Ba2AgSn6 in P-3m1
functional: r2SCAN
closest Ag–Sn contact distance: 2.95 angstrom
closest Ba–Sn contact distance: 3.63 angstrom

V2MnIr2CuGa2 in P-4m2
functional: r2SCAN
remark: metallic, and in good metals electrons carry most of the heat
bulk-to-shear modulus ratio: 5.51
longitudinal wave speed cL: 4.66 km s⁻¹
shear wave velocity: 1.78 km s⁻¹
average elastic wave velocity vm: 2.02 km s⁻¹
Debye temp.: 253 K
minimum lattice thermal conductivity κ_min: 0.81 W/(m K)

Sr2Zn(SeO3)3 in P-1
functional: r2SCAN
average QTAIM atomic volume of Sr: 17.1 Å^3
average QTAIM atomic volume of Zn: 9.2 Å^3
average QTAIM atomic volume of Se: 16.0 Å^3
average QTAIM atomic volume of O: 15.0 Å^3

VSe2 in R-3m
functional: r2SCAN+SOC
anisotropy constant K: -0.97 MJ/m³
magnetic anisotropy energy (MAE): -0.38 meV per magnetic atom
spin magnetization μ₀M: 0.20 T